Calculated properties

Within r2SCAN meta-GGA, monoclinic Ti5MoC6 (No. 12) is found to have a shortest distance between two atoms of 2.155 Å.
rhombohedral Cr2RhN (No. 160) was studied in DFT (PBEsol), where its volume equals 10.2 Å³ per atom.
Ga substituting for Sb (6-fold site) in KV3Sb5 (P6/mmm) (1 in 15) was studied in r2SCAN meta-GGA, where its density of states within about 0.4 eV of the Fermi level equals 0.519 states/eV per atom.
Within MS1, Re_Ti in tetragonal Ti2Ag (No. 139) (1 out of 18) (remark: doubtful: it includes the strain energy of another functional's geometry) is found to have a substitution energy of 1.16 eV.
monoclinic Ca3SnGe5P6 (No. 8) was studied in r²SCAN+rVV10, where its volume equals 21.1 Å³ per atom.
Li_Zn in tetragonal W2Rh9Zn (No. 123) (1 out of 4) was studied in SevenNet-l3i5 (machine-learned potential), where its substitution energy equals 0.18 eV.
Within optPBE-vdW, monoclinic PtCuZn3 (No. 15) is found to have a density of states within about 0.2 eV of the Fermi level of 0.302 states/eV per atom.
Within HSE06 hybrid DFT, neutral Cr_i in orthorhombic CrAlSe3 (No. 36) (30-atom host supercell) is found to have a computed gap between filled and empty levels of 0.250 eV, a net spin moment of the cell of 24 μB and a largest spin moment on one atom of 3.771 μB.